Simulation summary

GLLB-SC predicts that MgZnSe2 [Fd-3m, cubic] has a hole mass (harmonic mean over directions) of 0.578 m_e.